DFT-r2SCAN predicts that Ga₅Pt₂Sr [Immm] has an optical reflectivity R at 450 nm of 59 %, an optical reflectivity R at 550 nm of 63 %, an optical reflectivity R at 633 nm of 67 % and an optical reflectivity R at 650 nm of 67 %.
DFT-r2SCAN gives GaCuTa [I4/mmm] an optical reflectivity R at 450 nm of 45 %, an optical reflectivity R at 550 nm of 47 %, an optical reflectivity R at 633 nm of 48 % and an optical reflectivity R at 650 nm of 47 %.
DFT-r2SCAN predicts that Sc3OsC4 [Immm] has an optical reflectivity R at 450 nm of 44 %, an optical reflectivity R at 550 nm of 46 %, an optical reflectivity R at 633 nm of 46 % and an optical reflectivity R at 650 nm of 47 %.
DFT-r2SCAN gives GaIr₃W₂ [P4/mmm] an optical reflectivity R at 450 nm of 58 %, an optical reflectivity R at 550 nm of 57 %, an optical reflectivity R at 633 nm of 57 % and an optical reflectivity R at 650 nm of 56 %.
DFT-r2SCAN gives TlRhLa [P6̄2m] an optical reflectivity R at 450 nm of 54 %, an optical reflectivity R at 550 nm of 53 %, an optical reflectivity R at 633 nm of 52 % and an optical reflectivity R at 650 nm of 52 %.
DFT-r2SCAN gives AlRu₅Si₄ [P4/mmm] an optical reflectivity R at 450 nm of 40 %, an optical reflectivity R at 550 nm of 38 %, an optical reflectivity R at 633 nm of 34 % and an optical reflectivity R at 650 nm of 33 %.
DFT-r2SCAN gives BiRhAs [P2₁/c] an optical reflectivity R at 450 nm of 56 %, an optical reflectivity R at 550 nm of 55 %, an optical reflectivity R at 633 nm of 53 % and an optical reflectivity R at 650 nm of 53 %.
DFT-r2SCAN predicts that In₅PdLa [P4/mmm] has an optical reflectivity R at 450 nm of 63 %, an optical reflectivity R at 550 nm of 66 %, an optical reflectivity R at 633 nm of 70 % and an optical reflectivity R at 650 nm of 71 %.
DFT-r2SCAN gives Mg₉CaSr₂ [R3̄m] an optical reflectivity R at 450 nm of 71 %, an optical reflectivity R at 550 nm of 69 %, an optical reflectivity R at 633 nm of 72 % and an optical reflectivity R at 650 nm of 73 %.
DFT-r2SCAN predicts that ordered SrIn₂.₅Al₁.₅ [P4̄m2] has an optical reflectivity R at 450 nm of 69 %, an optical reflectivity R at 550 nm of 59 %, an optical reflectivity R at 633 nm of 61 % and an optical reflectivity R at 650 nm of 61 %.
DFT-r2SCAN predicts that Sc₂Na₂Sb₂O [I4/mmm] has an optical reflectivity R at 450 nm of 34 %, an optical reflectivity R at 550 nm of 26 %, an optical reflectivity R at 633 nm of 32 % and an optical reflectivity R at 650 nm of 32 %.
DFT-r2SCAN predicts that CoNb₂Si₂ [Immm] has an optical reflectivity R at 450 nm of 47 %, an optical reflectivity R at 550 nm of 51 %, an optical reflectivity R at 633 nm of 53 % and an optical reflectivity R at 650 nm of 53 %.
DFT-r2SCAN gives Pd₅La₂P₂ [P4/mmm] an optical reflectivity R at 450 nm of 48 %, an optical reflectivity R at 550 nm of 54 %, an optical reflectivity R at 633 nm of 53 % and an optical reflectivity R at 650 nm of 52 %.
DFT-r2SCAN predicts that Co₂RbAs₂ [I4/mmm] has an optical reflectivity R at 450 nm of 37 %, an optical reflectivity R at 550 nm of 34 %, an optical reflectivity R at 633 nm of 49 % and an optical reflectivity R at 650 nm of 49 %.
DFT-r2SCAN gives ZnAu₆Hf [C2/m] an optical reflectivity R at 450 nm of 55 %, an optical reflectivity R at 550 nm of 58 %, an optical reflectivity R at 633 nm of 62 % and an optical reflectivity R at 650 nm of 62 %.
DFT-r2SCAN predicts that InTc₂Hf₃ [P4/mmm] has an optical reflectivity R at 450 nm of 55 %, an optical reflectivity R at 550 nm of 53 %, an optical reflectivity R at 633 nm of 53 % and an optical reflectivity R at 650 nm of 52 %.
r2SCAN+rVV10 predicts that ordered Ba₀.₅Sr₀.₅MgBi₂ [I4mm] has an optical reflectivity R at 450 nm of 42 %, an optical reflectivity R at 550 nm of 31 %, an optical reflectivity R at 633 nm of 23 % and an optical reflectivity R at 650 nm of 22 %.
DFT-r2SCAN gives Pt₂YO₄ [I4₁/a] an optical reflectivity R at 450 nm of 15 %, an optical reflectivity R at 550 nm of 11 %, an optical reflectivity R at 633 nm of 22 % and an optical reflectivity R at 650 nm of 25 %.
DFT-r2SCAN predicts that Nb5GaP2 [I4/mcm] has an optical reflectivity R at 450 nm of 49 %, an optical reflectivity R at 550 nm of 54 %, an optical reflectivity R at 633 nm of 56 % and an optical reflectivity R at 650 nm of 57 %.
DFT-r2SCAN predicts that MoPt14Cu [P4/mmm] has an optical reflectivity R at 450 nm of 71 %, an optical reflectivity R at 550 nm of 75 %, an optical reflectivity R at 633 nm of 77 % and an optical reflectivity R at 650 nm of 78 %.
DFT-r2SCAN gives AuMoHf₂ [P4/mmm] an optical reflectivity R at 450 nm of 48 %, an optical reflectivity R at 550 nm of 47 %, an optical reflectivity R at 633 nm of 47 % and an optical reflectivity R at 650 nm of 48 %.
DFT-r2SCAN predicts that Zn₃CuMg₂ [R3̄m] has an optical reflectivity R at 450 nm of 76 %, an optical reflectivity R at 550 nm of 73 %, an optical reflectivity R at 633 nm of 74 % and an optical reflectivity R at 650 nm of 74 %.
DFT-r2SCAN predicts that Ag₂SrBS₄ [I4̄2m] has an optical reflectivity R at 450 nm of 16 %, an optical reflectivity R at 550 nm of 11 %, an optical reflectivity R at 633 nm of 11 % and an optical reflectivity R at 650 nm of 11 %.
r2SCAN+rVV10 gives Zr₂Te [C2/m] an optical reflectivity R at 450 nm of 41 %, an optical reflectivity R at 550 nm of 43 %, an optical reflectivity R at 633 nm of 46 % and an optical reflectivity R at 650 nm of 47 %.